First-principles data

CsCl-type thorium monoantimonide / r²SCAN, from the optical spectrum / free-carrier plasma energy: 3.57 eV
CsCd$_2$ (P4/nmm, tetragonal) / r2SCAN / atomic volume: 40 Å3/atom
Li$_2$TlIn (F$\bar{4}$3m, cubic) / r2SCAN / net magnetic moment μ: 0.0 Bohr magnetons per atom
KAuS2 (C2/m), gap: HSE06, wavelength: 589, thickness: 500 / r²SCAN with spin-orbit coupling, by independent particles and with the shift to HSE06's gap, where absorption reaches 1 per μm (remark: by direct transitions alone, 0.99 eV above the indirect gap) / E(α = 1 μm⁻¹) with SOC: 2.53 eV
K$_5$V$_3$F$_{20}$ (P$\bar{1}$, triclinic) / r²SCAN+rVV10 / E$_{form}$: -3.1 eV/atom
SrBeAsH (P4/nmm, tetragonal) / r2SCAN / atomic volume: 17 Å3/atom
Lu$_2$ScIn (P4/mmm, tetragonal) / r2SCAN / ρ: 8.36 g/cm³ / energy relative to competing phases: 29 meV per atom / cohesive energy (E$_{coh}$): 4.08 eV/atom / D(E$_F$): 0.69 per eV per atom
HgAl$_2$S$_4$ (Fd$\bar{3}$m, cubic) / r2SCAN / ρ: 4.63 g/cm³ / energy relative to competing phases: 19 meV per atom / cohesive energy (E$_{coh}$): 3.75 eV/atom [experimental value: density 4.68 g/cm³ (spinel, metastable high-pressure phase, X-ray density)]